{"compound": "gallium zinc oxide (amorphous, 2 Ga per 1 Zn)", "system": "O atom (bonded to 2 Ga and 1 Zn; 3.53 Å from the defect) at interstitial H (charge -1; as a hydroxyl; nearest metals Ga at 2.4 Å, Zn at 2.4 Å, Zn at 2.5 Å, Ga at 3.0 Å and Ga at 3.4 Å)", "method": "r²SCAN", "remark": "not checked against measurements; a learned potential made the glass; metals trap two of the electrons; includes a lasting rearrangement of the glass; without the cell's charged background, about 0.2 eV higher per unit of positive charge; with the core hole its sign may differ", "initial-state O 1s binding energy relative to the average for oxygen in the defect-free film [eV]": 0.06, "O 1s binding energy shift without final-state effects, relative to the same atom in the absence of the defect [eV]": -0.10}
{"compound": "rutile GeO2", "space_group": "P4_2/mnm", "system": "point defect Hg_Ge, charge -2, atom: O with 2 Ge at 1.79 to 1.80 Å and 1 Hg at 2.19 Å, 2.2 Å from the defect", "method": "HSE06 ΔSCF on r²SCAN geometries", "remark": "such values missed their lab check", "change in oxygen 1s binding energy from its perfect-crystal value [eV]": -1.81}
{"compound": "transition state for diffusion of N into the Si/Ti-terminated C54-TiSi2(131) surface", "system": "axes a < b < c, 1.4 N atoms/nm², between its most stable site up to 2.15 Å deep and that 2.15 to 4.3 Å deep", "method": "rev-vdW-DF2", "lower of the two N vibrational frequencies perpendicular to the path (host atoms fixed) [cm⁻¹]": 400, "wavenumber ν̃ of the higher of two localised N modes across the path in a static lattice [cm⁻¹]": 687}
{"compound": "GaN(10-10) slab with a single H adsorbed on every top-layer N and a single NH2 on every top-layer Ga", "system": "band of the symmetric N-H stretch of weakly hydrogen-bonded NH2 bonded to Ga (one mode per cell) at the reacting site after the step N-H* + HfCl4 → N-HfCl3* + HCl, 1.0 nm² cell", "method": "r²SCAN+rVV10", "remark": "not checked against measurements; the product may have lower forms", "infrared intensity per cell for polarization perpendicular to the surface [km/mol]": 7.4}
{"compound": "Mg-Hf co-doped h-BN-like AlN (16.7% Mg, 16.7% Hf of cation sites), constrained to be planar", "system": "clamped to the wurtzite phase's (0001) plane at +1% biaxial strain, one quasi-random Al32Mg8Hf8N48 cell", "method": "GGA-PBEsol", "remark": "not checked against measurements", "energy relative to the wurtzite film [meV per formula unit]": 161.2}
{"compound": "wurtzite ZnO", "space_group": "P63mc", "system": "N on O's site next to N on O's site, charge -1, Cs symmetry, local vibrational mode: the 2nd highest of 3, shared by the defect's N and N", "method": "PBEsol at r²SCAN's lattice", "remark": "its lab check passed, but had no case like this; may lie within the host's longitudinal optical band", "harmonic frequency [cm⁻¹]": 593}
{"compound": "In-Ga-Zn oxide (amorphous, 1:4:1 metal atomic ratio)", "system": "Ga atom (bonded to 5 O; to 4 O without the defect; 3.81 Å from the defect) at interstitial H (charge -1; as H on metal; nearest metals Ga at 1.6 Å, Zn at 1.8 Å, Ga at 2.8 Å, Ga at 2.9 Å and Ga at 3.0 Å)", "method": "r²SCAN", "remark": "not checked against measurements; a learned potential made the glass; usually not the lowest form at this charge; without the cell's charged background, about 0.2 eV higher per unit of positive charge; with the core hole its sign may differ", "initial-state Ga 1s binding energy relative to the average for gallium in the defect-free film [eV]": 0.20, "Ga 1s binding energy shift without final-state effects, relative to the same atom in the absence of the defect [eV]": -0.04}
{"compound": "AlAs", "system": "point defect Al_As, net spin 3 μB at charge +1 and 2 μB at charge 0", "method": "HSE", "remark": "the carrier changes its orbital on the way; from an extrapolated curve; such barriers missed their lab check, and real ones can be far lower", "classical barrier to electron trapping by the defect in charge state +1, from configuration-coordinate curves [eV]": 0.72, "classical hole capture barrier at charge 0 from the configuration coordinate diagram [eV]": 0.25}
{"compound": "amorphous In-Ga-Zn oxide (In:Ga:Zn = 5:1:3)", "system": "Zn atom (bonded to 4 O; 2.97 Å from the defect) at an O vacancy (charge 0; the missing O was bonded to 3 In and 1 Zn; nearest metals Zn at 1.7 Å, In at 2.0 Å, In at 2.2 Å, In at 2.8 Å and Zn at 3.0 Å)", "method": "HSE06 on r²SCAN geometries", "remark": "such values missed their lab check; a learned potential made the glass; it may ionize in a larger cell", "⁶⁷Zn quadrupolar coupling constant C_Q [MHz]": -28.6}
{"compound": "aqueous oxidation of the Si-Sb bond of SiH2(OH)-SbH2 (a cluster model of antimony-doped silicon) by H2SO5", "system": "3 further explicit waters, etchant at 1 mol/L, its parts already together, an alternative to the lowest path found, multistep oxidation", "method": "ωB97M-V/SMD//B3LYP-D4", "remark": "this method missed its lab check", "largest free energy barrier at 25 °C measured from the reactants or any preceding minimum [kJ mol⁻¹]": 81.3}
{"compound": "indium gallium oxide (amorphous, 2 In per 1 Ga)", "system": "O atom (bonded to 2 In and 2 Ga; 2.99 Å from the defect) at interstitial H (charge -1; as H on metal; nearest metals Ga at 1.8 Å, In at 1.9 Å, Ga at 2.5 Å, Ga at 2.9 Å and Ga at 3.1 Å)", "method": "r²SCAN", "remark": "such values missed their lab check; a learned potential made the glass; usually not the lowest form at this charge; the sign means little, as η is near 1", "nuclear quadrupole coupling constant C_Q of ¹⁷O [MHz]": -1.30, "quadrupolar asymmetry parameter ηQ": 0.93}
{"compound": "HfZrO4", "space_group": "Pc", "system": "Ga_Hf–Ga_Hf pair, polar orthorhombic phase, Hf and Zr in alternate (001) planes, charge -1, spin 1/2, about C1 symmetry, nucleus: Hf with 7 O at 2.04 to 2.31 Å, 3.6 Å from the atom with the most spin", "method": "HSE", "remark": "this charge is never the stable one", "integrated spin magnetization in the atom's Voronoi volume [electrons]": 0.000}
{"compound": "CH2N(a) → CH2(a) + N(a) on the Al-terminated (10-11) face of Ni2Al3", "method": "RPBE//rev-vdW-DF2", "remark": "a structure isn't fully relaxed", "forward barrier Ea,fwd, referenced to the adsorbed reactant [eV]": 1.05}
{"compound": "Ru(0001) with hcp-site O at one-quarter-monolayer coverage in a (2×2) arrangement", "system": "band of the symmetric C-H stretch of CH3 bonded to Pt (3 modes per cell) at the reacting site after the step Pt(MeCp)Me3 → C9H15Pt* + H* (Pt(MeCp)Me3 dissociates at a C-H bond of the ring's methyl), 1.0 nm² cell", "method": "r²SCAN+rVV10", "remark": "the product may have lower forms", "bond length averaged over the stretching bonds [angstrom]": 1.093, "Cartesian interatomic force constant along the bond [eV/Å²]": 30.3}
{"compound": "the transition state of the gas-phase protolysis Pt(CH3)2CpI + HI → Pt(CH3)CpI2 + CH4", "system": "singlet path, step 1 of 2", "method": "ωB97X-D3(BJ)", "unsigned imaginary frequency νi [cm⁻¹]": 980, "r_Pt–H (extra reactant–reactant bond) [angstrom]": 1.93, "Mayer bond order of the extra platinum–hydrogen bond connecting the two reactant fragments": 0.15, "Hirshfeld charge of the first reactant fragment [e]": 0.42}
{"compound": "La,Si-codoped polar orthorhombic (Pca2_1) HfO2 with La on 12.5% and Si on 6.25% of the cation sites and compensating vacancies on 3.12% of the O sites", "system": "stress-free, one quasi-random Hf26La4Si2O62 cell, uniform polarization reversal with the polar and spacer layers swapping roles", "method": "HSE06 on r²SCAN+rVV10 geometries", "remark": "not checked against measurements; probably an upper bound", "polarization reversal barrier [meV per formula unit]": 43.4}
{"compound": "the aqueous conversion of [Te(C6H6O7)(OH)2(H2O)] (distorted octahedral, singlet, ligand bound by 1 alcohol O and 2 carboxyl O, protonated at carboxyl O ×2) to [Te(C6H6O7)(OH)2] (square pyramidal, singlet, ligand bound by 1 alcohol O and 2 carboxyl O, protonated at carboxyl O ×2)", "system": "balanced by liquid water; ligand, in any protonation state: citrate", "method": "ωB97M-V/SMD//B3LYP-D4 with no outer waters", "remark": "not checked against measurements", "standard free energy change ΔG° at 25 °C [kJ mol⁻¹]": -20.6}
{"compound": "the aqueous oxidation of the Si-Ge bond of SiH(OH)2-GeH3 (a cluster model of SiGe) by H2O2 with HCl", "system": "3 further explicit waters, etchant at 1 mol/L, its parts already together, multistep oxidation", "method": "ωB97M-V/SMD//B3LYP-D4", "remark": "this method missed its lab check", "relative Gibbs energy of the post-reaction complex (25 °C, separated reactants as zero) [kJ mol⁻¹]": -471.4}
{"compound": "alpha-Al2O3", "system": "point defect Ta_i, charge +1, spin 1, about S6 symmetry, nucleus: Ta with 6 O at 2.15 Å and 2 Al at 2.30 Å, part of the defect and with the most spin", "method": "r²SCAN on HSE06 geometries", "remark": "transition-metal guests' couplings missed their lab check; the orbital term is left out, and may be large; the isotropic part lacks core polarization; in a test radical the isotropic part was over 25% off the all-electron value", "axial component b of the ¹⁸¹Ta hyperfine tensor (A∥ = A_iso + 2b) [MHz]": -13.7}
{"compound": "a single H adatom on Hf(0001)", "method": "RPBE", "remark": "not checked against measurements; the slab's magnetism may be an artefact", "adatom binding energy relative to the free atom (negative = bound) [eV]": -3.265}
{"compound": "gaseous [LiI]2", "system": "name: lithium iodide dimer", "method": "G0W0@ωB97X-D3(BJ)//ωB97X-D3(BJ)", "remark": "not checked against measurements", "binding energy of occupied level 2 counted down from the HOMO, degenerate levels counted once [eV]": 9.6, "binding energy of occupied level 3 counted down from the HOMO, degenerate levels counted once [eV]": 9.7, "binding energy of occupied level 4 counted down from the HOMO, degenerate levels counted once [eV]": 9.9, "binding energy of occupied level 5 counted down from the HOMO, degenerate levels counted once [eV]": 10.8, "binding energy of occupied level 6 counted down from the HOMO, degenerate levels counted once [eV]": 20.2}
{"compound": "MgZn7Se8", "space_group": "F-43m", "system": "point defect Gd_Mg, an ordered alloy", "method": "HSE06 + a hydrogenic model with r²SCAN's band mass", "remark": "the host's gap may be too narrow; this method missed its lab check; 4f levels left out", "donor level (1+/0) above Ev [eV]": 2.47, "donor ionization energy (1+/0) [eV]": 0.02}
{"compound": "ferroelectric orthorhombic HfO2", "system": "Ta_Hf–Y_Hf pair, charge +1, spin 1/2, about C1 symmetry, nucleus: O with 2 Hf at 2.11 to 2.15 Å, 1 Y at 2.37 Å and 1 O at 2.38 Å, with the most spin", "method": "r²SCAN on HSE06 geometries", "remark": "the electron may be partly the host's own", "¹⁷O quadrupolar coupling constant CQ [MHz]": -9.40, "integrated spin magnetization in the atom's Voronoi volume [electrons]": 0.572}
{"compound": "interstitial F in the subsurface of Si-terminated Mo3Si(110)", "system": "the most weakly bound atom of an adsorbed layer of 4.4 F atoms/nm² (3 per cell), with the others left on the surface, most stable site 2.15 to 4.3 Å deep", "method": "RPBE on rescaled rev-vdW-DF2 geometries", "remark": "the same calculation in rev-vdW-DF2 missed its lab check on pure metals", "ΔE vs. F(ads) [eV]": 5.53}